Computed values

At the r²SCAN level, Cu (fcc) sigma-3 (111)[1-10] symmetric tilt grain boundary containing Ru (most favorable segregation site, 1 solute per 0.66 nm²) shows a shortest Ru–Cu interatomic distance involving the solute of 2.55 angstrom, a Bader charge on the Ru solute atom of -0.24 e and a Voronoi polyhedral volume of the Ru solute atom of 11.8 Å3.